ordered Ga₀.₇₅Al₀.₂₅As (P2₁), Cd_{Ga} (site 3 of 3), substituted fraction x = 1/12
functional: SCAN+rVV10
remark: doubtful: it includes the strain energy of another functional's geometry
substitution energy: 0.7 eV

ordered Sb₂S₀.₅Se₀.₅Te₂, sheet
functional: PBEsol
lattice constant a: 4.137 Å
lattice constant b: 7.161 Å
height between the outermost atoms: 7.253 Å

InSbO₃, Hg_{In} in a sheet, substituted fraction x = 1/6
functional: PBEsol
lattice constant a: 5.428 Å
height between the outermost atoms: 4.176 Å
mean distance from the doped site to its 6 nearest neighbours: 2.305 Å
change in area per atom: 1.110 %

Ti₂MgC (R3m), (11-20) surface plane, 9.2 Å thick
functional: LDA
remark: doubtful: it includes the strain energy of another functional's geometry
surface energy: 2.2 J/m2

Co₂CaB₂N (I4/mmm)
functional: optB86b-vdW
density of states within about 0.4 eV of the Fermi level: 0.671 states/eV per atom
spin polarisation near the Fermi level: -26.89 %
largest spin moment on one atom: 0.290 μB

MgCd2HgTe4 (R3m), (11-20) surface, 6.9 Å film
functional: HSE06
mean distance to the nearest neighbour: 2.774 Å
distance between the film's outermost nuclei: 5.032 Å
shortest distance between two atoms: 2.732 Å

GaZn₂LiO₄ (I-42m)
functional: r2SCAN
lattice constant a: 4.508 Å
lattice constant c: 8.872 Å

AlCuAg₂Sc₄ (R-3m), neutral V_{Sc} (8-fold site), 32-site supercell
functional: PBEsol
density of states within about 0.4 eV of the Fermi level: 0.880 states/eV per atom

ordered Hf₀.₅Zr₀.₅Ir₃ (P4/mmm), Ti_{Zr}, substituted fraction x = 1/4
functional: r2SCAN+SOC
density of states within about 0.4 eV of the Fermi level: 0.689 states/eV per atom

CsIF₆ (R-3)
functional: HSE06
volume: 21 Å³/atom

BaCaCdAs2 (Cmc21), (100) surface, 8.8 Å film
functional: HSE06
ionization energy: 4.0 eV

Al₆CuIrTi (P4mm)
functional: PBEsol
density of states within about 0.4 eV of the Fermi level: 0.443 states/eV per atom

HfZrV2S8 (C2/m), sheet, 2 layers
functional: HSE06+D3(BJ)
ionization energy: 6.7 eV

AgCd2TlS4 (I-42m), Te substituting for S, 1 in 16
functional: r2SCAN
lattice constant a: 5.962 Å
lattice constant c: 11.73 Å
mean distance from the doped site to its 4 nearest neighbours: 2.794 Å
change in volume per atom: 2.015 %

Sn₇Au₂Ni₄ (C2/m), (100) surface plane, 19.7 Å thick
functional: PBEsol
density of states within about 0.2 eV of the Fermi level: 0.455 states/eV per atom

SnFrAs (P6₃mc), (10-10) surface plane, 11.0 Å thick
functional: PBEsol
surface energy: 0.4 J/m2

NiPdCaP₂ (I-4m2), (100) surface plane, 4.0 Å thick
functional: HISS
remark: doubtful: it includes the strain energy of another functional's geometry
surface energy: 0.9 J/m2

Cu₅MnGe₂ (Amm2)
functional: r2SCAN
remark: not the ground state
density: 8.395 g/cm³
mean distance to the nearest neighbour: 2.590 Å
lattice constant a: 4.198 Å
lattice constant b: 5.278 Å
lattice constant c: 9.248 Å
mean distance from Mn to its 12 nearest neighbours: 2.631 Å

ordered Hg₀.₅Zn₀.₅S₀.₂₅Te₀.₇₅ (Cm), (010) surface plane, 6.5 Å thick
functional: r2SCAN+D4
computed smallest direct gap: 1.722 eV

PtAsN (P213)
functional: LDA
hole mass (harmonic mean over directions): 0.405 m_e

Sn₃Ge₃Si₈ (P1), neutral V_{Si} (site 1 of 8), 42-atom supercell, referenced to the pure elements
functional: r2SCAN
remark: doubtful: it includes the strain energy of another functional's geometry
formation energy: 3.4 eV

FeAl₉Ag₂Ti₄ (Cm), distant dopant pair
functional: rMS-RPBEl
remark: doubtful: it includes the strain energy of another functional's geometry
interaction energy of the pair (negative for attraction): 0.387 eV

Pb₄MgS₂Se₃ (Cm), Bi_{Pb} (site 4 of 4), substituted fraction x = 1/12
functional: PET-OMAD-S (machine-learned potential)
substitution energy: 0.6 eV

ScRu2Ga2 (P4/mbm)
functional: PBEsol
volume: 15 Å³/atom